DFT results

With EAM (force field), we obtain for the (10$\bar{1}$0) face of hcp elemental magnesium (16.5-Å-thick slab) a surface formation energy of 0.4 J/m². Experimentally, Mg (P63/mmc) has a mean surface energy of 0.79 J/m².

Calculations on the (010) surface of In2AlP2As (Cm) (6.2 Å film) with SCAN (remark: doubtful: it includes the strain energy of another functional's geometry) yield a surface formation energy of 0.8 J/m².

Calculations on the (001) surface of TiSiGe (P2/c) (9.0 Å film) with PBEsol yield a surface formation energy of 1.9 J/m².

Calculations on the (11$\bar{2}$0) face of Pb1 Th1 (#166) (3.5-Å-thick slab) with r2SCAN yield a surface formation energy of 0.9 J/m².

With LDA, we obtain for the (11-20) surface of Al2NP (P3m1) (3.5 Å film) (remark: doubtful: it includes the strain energy of another functional's geometry) a surface formation energy of 0.6 J/m².

Calculations on the (100) face of SiO$_2$ (silicon(IV) oxide) (#4) (4.3-Å-thick slab) with PBEsol yield a surface formation energy of 0.5 J/m². When SiO2 (phase not stated) is measured, the mean surface energy is 0.3 J/m².

With SCAN, we obtain for the (001) face of scheelite-type silver(I) perrhenate (11.3-Å-thick slab) (remark: doubtful: it includes the strain energy of another functional's geometry) a surface formation energy of 0.3 J/m².

Calculations on the (001) surface of CoCu2 (I4/mmm) (22.0 Å film) with r2SCAN (remark: doubtful: it includes the strain energy of another functional's geometry) yield a surface formation energy of 1.7 J/m².

With PBEsol, we obtain for the (100) face of Hf1 O6 Sn1 Sr2 (#87) (8.5-Å-thick slab) a surface formation energy of 1.3 J/m².

With LDA, we obtain for the (100) face of Ga2 In1 Sb3 (#119) (8.7-Å-thick slab) a surface formation energy of 0.6 J/m².

With SevenNet-0 (machine-learned potential), we obtain for the (110) face of Al (aluminium) (#225) (14.2-Å-thick slab) a surface formation energy of 0.7 J/m². Experiment gives Al (Fm-3m) a mean surface energy of 1.14 J/m² (in ultra high vacuum or helium).

Calculations on the (11$\bar{2}$0) face of rhombohedral elemental antimony (4.4-Å-thick slab) with PET-OMAD-S (machine-learned potential) yield a surface formation energy of 0.3 J/m².

With LDA (VWN), we obtain for the (0001) surface of Au3Mg2 (P-3m1) (16.8 Å film) (remark: doubtful: it includes the strain energy of another functional's geometry) a surface formation energy of 0.8 J/m².

With PBE, we obtain for the (11$\bar{2}$0) face of MoN (molybdenum mononitride) (#194) (4.3-Å-thick slab) a surface formation energy of 2.3 J/m².

Calculations on the (100) face of ordered Mg$_{0.6}$Zn$_{0.4}$O (#12) (8.6-Å-thick slab) with rigid-ion Morse (force field) yield a surface formation energy of 2.8 J/m².

Calculations on the (100) face of tetragonal rutile vanadium(IV) oxide (9.2-Å-thick slab) with PBEsol (remark: doubtful: it includes the strain energy of another functional's geometry) yield a surface formation energy of 0.8 J/m².

With PBE, we obtain for the (111) surface of K (Im-3m) (21.2 Å film) a surface formation energy of 0.1 J/m². Experimentally, K (Im-3m) has a mean surface energy of 0.12 J/m².

With PBE, we obtain for the (110) face of Co1 Mn1 Ni1 Pd1 (#25) (4.3-Å-thick slab) a surface formation energy of 1.6 J/m².

Calculations on the (010) face of BiSI (bismuth thioiodide) (#62) (6.2-Å-thick slab) with PET-OMat-S+D3(BJ) (machine-learned potential) yield a surface formation energy of 0.6 J/m².

Calculations on the (11$\bar{2}$0) face of ordered Mg$_{0.5}$Cd$_{0.5}$Te (#160) (4.6-Å-thick slab) with CHGNet 0.3.0 (machine-learned potential) yield a surface formation energy of 0.1 J/m².

Calculations on the (010) face of ordered In$_{0.75}$Ga$_{0.25}$As (#8) (6.3-Å-thick slab) with PBEsol yield a surface formation energy of 0.6 J/m².

With LDA, we obtain for the (11$\bar{2}$0) face of ordered In$_{0.25}$Al$_{0.75}$N (#156) (4.8-Å-thick slab) (remark: doubtful: it includes the strain energy of another functional's geometry) a surface formation energy of 2.1 J/m².

With EAM (force field), we obtain for the (110) face of bcc elemental iron (#229) (4.0-Å-thick slab) a surface formation energy of 1.7 J/m². Measurements on Fe (δ, Im-3m) find a mean surface energy of 1.91 J/m² (at melting point, in argon, zero creep).

Calculations on the (110) face of Co1 Mo1 Ta2 (#225) (6.7-Å-thick slab) with MACE-MPA-0 (machine-learned potential) yield a surface formation energy of 2.5 J/m².

With PBE, we obtain for the (110) face of Li1 Ni2 Sn1 (#225) (8.5-Å-thick slab) a surface formation energy of 1.0 J/m².

With r2SCAN, we obtain for the (11-20) surface of PtAgCu3 (R3m) (4.1 Å film) (remark: doubtful: it includes the strain energy of another functional's geometry) a surface formation energy of 1.7 J/m².

Calculations on the (010) face of C5 Ge1 Si2 (#8) (6.0-Å-thick slab) with PET-OMAD-S (machine-learned potential) yield a surface formation energy of 2.2 J/m².

Calculations on the (001) face of IrSi (iridium monosilicide) (#198) (7.1-Å-thick slab) with r2SCAN yield a surface formation energy of 1.4 J/m².

With r2SCAN, we obtain for the (100) surface of monoclinic CoGe (C2/m) (17.1 Å film) (remark: doubtful: it includes the strain energy of another functional's geometry) a surface formation energy of 1.8 J/m².

With optB86b-vdW, we obtain for the (001) surface of B20 NiSi (P213) (4.5 Å film) (remark: doubtful: it includes the strain energy of another functional's geometry) a surface formation energy of 1.2 J/m².

With PET-OMat-S (machine-learned potential), we obtain for the (110) surface of Heusler LiAg2Sn (Fm-3m) (6.9 Å film) a surface formation energy of 0.6 J/m².

Calculations on the (001) face of Fe1 S4 Ti2 (#12) (15.0-Å-thick slab) with r2SCAN+rVV10 (remark: doubtful: it includes the strain energy of another functional's geometry) yield a surface formation energy of 2.0 J/m².